Simulation summary

crystal	symmetry	theory	remark	mixing energy relative to NbSn2S6 and NbSn2Se6 in the C2/m structure [meV per atom]
NbSSe5Sn2	Cm, no. 8	PET-OMAD-S (machine-learned potential)	doubtful: it includes the strain energy of another functional's geometry	-3.846